Computed values

Ga6Te4SeS, neutral tellurium monovacancy (site 4 of 4) in a sheet, 60-site supercell; DFT-LDA (remark: doubtful); electron affinity 4.44 eV
Zr3N in R-3c, #167; r²SCAN; unit cell dimension a 5.671 Å; c-axis length 15.73 Å; mass per unit volume 6.544 g cm⁻³; ⟨dNN⟩ 2.266 Å; smallest interatomic separation 2.266 Å
uranium diantimonide in P4/nmm, #129, germanium dopant on an antimony site (5-fold site), on 1 of 16 sublattice sites; r²SCAN; average DOS within approximately ±0.4 eV of the Fermi level 0.915 states/eV per atom; spin polarisation in the vicinity of the Fermi level 0.70 %; cell spin magnetic moment 0.528 Bohr magnetons; largest atomic spin magnetic moment 2.150 Bohr magnetons
FeCo8Ni3 in P-31m, #162, (10-10) surface plane, 3.7 Å thick film; optB88-vdW; total magnetic moment per atom 1.59 μB per atom
CoPt2Cu2 in R3m, (11-20) surface, 8.0 Å film; EAM (force field); surface energy σ 2.49 J m⁻²
Ni2AuZn, (100) film, about 8 Å thick (on the ordered crystal's own axes); HSE12s; calculated E_gap 0.00 eV
Sr5Ga2Sn in Fmmm, neutral Ga vacancy, 32-atom cell, from the pure elements; PET-OMat-S (machine-learned potential); defect formation energy 1.23 eV
PtAg2Cu3 in Pmmm, #47, (110) surface plane, 4.4 Å thick film; rMS-RPBEl (remark: doubtful: it includes the strain energy of another functional's geometry); surface energy σ 1.10 J m⁻²
rock-salt BaTe in Fm-3m; r²SCAN; arithmetic mean of the Voigt and Reuss shear moduli 17.99 GPa; VRH Young's modulus 45.14 GPa; elastic stiffness constant C11 72.84 GPa; elastic stiffness constant C12 9.58 GPa; elastic stiffness constant C44 12.10 GPa; ν_VRH 0.255
CsHfTe2 in R3m, #160; BEEF-vdW; average DOS within approximately ±0.4 eV of the Fermi level 0.531 states/eV per atom
WMo3Se5Te3 in Pm, #6, neutral selenium antisite on the tellurium site (site 3 of 3), 24-site supercell, all Δμ = 0 relative to the elemental phases; r²SCAN (remark: doubtful: it includes the strain energy of another functional's geometry); defect formation energy -0.79 eV
Mg2AgAlSe4 in I-42m, #121, (100) surface plane, 11.9 Å thick film; HSEsol; electron affinity 4.57 eV